Calculated properties

Within r2SCAN, PdCu6Ge2 (Immm) is found to have an interband ε2 (0.5 eV) of 79, an interband ε2 (0.75 eV) of 58, an interband ε2 (1 eV) of 52, an interband ε2 (1.25 eV) of 41, an interband ε2 (1.5 eV) of 21 and an interband ε2 (2 eV) of 14. C15 Al2Eu was studied in r2SCAN, where its interband ε2 (0.5 eV) equals 78, its interband ε2 (0.75 eV) equals 67, its interband ε2 (1 eV) equals 39, its interband ε2 (1.25 eV) equals 25, its interband ε2 (1.5 eV) equals 23 and its interband ε2 (2 eV) equals 20. SrCaPd5Ge2 (P4/mmm) was studied in r2SCAN, where its interband ε2 (0.5 eV) equals 56, its interband ε2 (0.75 eV) equals 41, its interband ε2 (1 eV) equals 28, its interband ε2 (1.25 eV) equals 25, its interband ε2 (1.5 eV) equals 16 and its interband ε2 (2 eV) equals 15. Nb3Ge (I-4) was studied in r2SCAN, where its interband ε2 (0.5 eV) equals 98, its interband ε2 (0.75 eV) equals 68, its interband ε2 (1 eV) equals 50, its interband ε2 (1.25 eV) equals 39, its interband ε2 (1.5 eV) equals 33 and its interband ε2 (2 eV) equals 25.